- amorphous InGaZnO4, Zn atom (bonded to 5 O; 3.88 Å from the defect) at an O vacancy holding two H (charge +2; as one H on metal and a hydroxyl; the missing O was bonded to 2 In and 1 Ga; nearest metals Ga at 1.8 Å, In at 2.1 Å, In at 3.0 Å, Ga at 3.7 Å and Ga at 3.7 Å): r²SCAN (remark: such values missed their lab check; a learned potential made the glass) ⁶⁷Zn C_Q 14.9 MHz, asymmetry η_Q of the quadrupole coupling tensor 0.51
- amorphous Ga-Zn-O with Ga:Zn = 1:5, Zn atom (bonded to 4 O; 3.93 Å from the defect) at an O vacancy holding one H (charge +1; as H on metal; the missing O was bonded to 1 Ga and 2 Zn; nearest metals Ga at 1.9 Å, Zn at 2.0 Å, Zn at 2.6 Å, Zn at 2.8 Å and Zn at 2.9 Å): LAK on r2SCAN geometries (remark: such values missed their lab check; a learned potential made the glass; includes a lasting rearrangement of the glass) ⁶⁷Zn C_Q 28.0 MHz
- amorphous multicomponent oxide with In, Ga and Zn cations in a mole ratio of 1:3:2, Zn atom (neighbours O at 1.90, 1.90 and 1.96 Å; nearest metal Zn at 2.74 Å; 2.41 Å from the defect) at an O vacancy (charge +2; the missing O was bonded to 1 In, 1 Ga and 1 Zn; nearest metals Zn at 2.4 Å, In at 2.9 Å, Ga at 3.2 Å, Ga at 3.3 Å and Ga at 3.4 Å): LAK on r2SCAN geometries (remark: such values missed their lab check; a learned potential made the glass) ⁶⁷Zn C_Q 49.9 MHz, asymmetry η_Q of the quadrupole coupling tensor 0.41
- amorphous multicomponent oxide with In, Ga and Zn cations in a mole ratio of 5:1:6, Zn atom (bonded to 5 O; 3.89 Å from the defect) at an O vacancy holding two H (charge +2; as one H on metal and a hydroxyl; the missing O was bonded to 2 In and 1 Ga; nearest metals Ga at 1.7 Å, In at 2.1 Å, Zn at 3.2 Å, In at 3.3 Å and Zn at 3.4 Å): r²SCAN (remark: such values missed their lab check; a learned potential made the glass) ⁶⁷Zn C_Q 15.6 MHz, asymmetry η_Q of the quadrupole coupling tensor 0.48